Simulation summary

In-Ga-Zn oxide (amorphous, 3:1:1 metal atomic ratio), In atom (with a share of the trapped electrons; neighbours O at 2.08, 2.14, 2.23 and 2.28 Å; nearest metal In at 2.76 Å; 2.11 Å from the defect) at an O vacancy holding one H (charge -1; as H on metal; the missing O was bonded to 2 In and 1 Zn; nearest metals In at 1.6 Å, In at 2.1 Å, In at 2.2 Å, Zn at 2.6 Å and Zn at 3.1 Å) | LAK ΔSCF on r2SCAN geometries (remark: not checked against measurements; a learned potential made the glass; it may ionize in a larger cell; metals trap two of the electrons, and in HSE06 such forms are almost never as stable as charge +1; without the cell's charged background, about 0.2 eV higher per unit of positive charge) | In 3d core-level binding energy shift relative to the In average in the defect-free film -0.43 eV
In-Ga-Zn oxide (amorphous, 1:2:1 metal atomic ratio), In atom (neighbours O at 2.19, 2.19, 2.22, 2.25 and 2.31 Å; H at 1.75 Å; nearest metal Zn at 2.94 Å; 1.75 Å from the defect) at interstitial H (charge -1; as H on metal; nearest metals In at 1.8 Å, Ga at 2.2 Å, Ga at 2.7 Å, Zn at 3.1 Å and In at 3.1 Å) | LAK ΔSCF on r2SCAN geometries (remark: not checked against measurements; a learned potential made the glass; usually not the lowest form at this charge; without the cell's charged background, about 0.2 eV higher per unit of positive charge) | In 3d core-level binding energy shift relative to the In average in the defect-free film -0.18 eV
amorphous In-Ga-Zn oxide (In:Ga:Zn = 4:2:3), In atom (neighbours O at 2.01, 2.08, 2.23 and 2.31 Å; H at 1.84 Å; nearest metal Ga at 3.10 Å; 1.84 Å from the defect) at an O vacancy holding two H (charge +2; as one H on metal and a hydroxyl; the missing O was bonded to 3 In; nearest metals In at 2.0 Å, In at 2.2 Å, In at 2.2 Å, Ga at 3.0 Å and Zn at 3.1 Å) | LAK ΔSCF on r2SCAN geometries (remark: not checked against measurements; a learned potential made the glass; without the cell's charged background, about 0.2 eV higher per unit of positive charge) | In 3d core-level binding energy shift relative to the In average in the defect-free film 0.41 eV
In-Ga-Zn oxide (amorphous, 3:2:1 metal atomic ratio), In atom (neighbours O at 2.11, 2.15, 2.17, 2.23 and 2.25 Å; H at 1.93 Å; nearest metal In at 3.09 Å; 1.93 Å from the defect) at an O vacancy holding one H (charge +1; as H on metal; the missing O was bonded to 2 In and 2 Ga; nearest metals Ga at 2.1 Å, In at 2.2 Å, In at 2.2 Å, Ga at 2.4 Å and In at 3.5 Å) | r2SCAN ΔSCF (remark: not checked against measurements; a learned potential made the glass; without the cell's charged background, about 0.2 eV higher per unit of positive charge) | In 3d core-level binding energy shift relative to the In average in the defect-free film 0.00 eV